First-principles data

We ran HSE06 on Ge on Si's site next to Ge on Si's site in beta-Si3N4 (P63/m) (net spin 1 μB at charge -1 and 0 μB at charge -2, in a metastable form at charge -1) (remark: it has rearranged away from the named sites; one charge is never the lowest (negative U); from an extrapolated curve; such barriers missed their lab check, and real ones can be far lower) and found that its classical barrier for hole capture at charge state -2 (configuration-coordinate diagram) is 1.55 eV. We ran r2SCAN+rVV10 on HNMe2 adsorbed on α-cristobalite SiO2(101) with 4.9 OCH3 per nm² (coverage 0.61 per nm², intact) (remark: distant slab atoms move, so it may depend on the cell's size) and found that its shortest nonbonded H···O distance between adsorbate H and surface O is 2.46 angstrom.